DFT results

clean Ge(001)-2×1, neutral Sn atom on Ge's site, 1.28 nm² cell; rev-vdW-DF2//r2SCAN+rVV10 (remark: r2SCAN+rVV10 missed its lab check; includes a rearrangement of the surface); E_seg, 9th → 3rd layer, under a dimer row (negative if favorable) -0.15 eV
clean Si(001)-2x1, Sb top layer, neutral As atom on Si's site, lateral cell area of 2.36 nm²; HSE06-D3(BJ)//r2SCAN+rVV10 (remark: r2SCAN+rVV10 missed its lab check; includes a rearrangement of the surface; its electronic state is in doubt); E_seg, 9th → 3rd layer, under a dimer row (negative if favorable) 0.04 eV
clean Si(001)-2x1, Sb top layer, neutral Sb atom on Si's site, lateral cell area of 2.36 nm²; rev-vdW-DF2//r2SCAN+rVV10 (remark: r2SCAN+rVV10 missed its lab check; includes a rearrangement of the surface); E_seg, 9th → 3rd layer, under a dimer row (negative if favorable) 0.12 eV